Simulation summary

| compound | symmetry | case | functional | net spin moment of the cell [μB] |
|---|---|---|---|---|
| LaYNb2O8 | C2 | point defect Mo(Nb) (site 2 of 2), 1-in-4 replacement | LDA | 1 |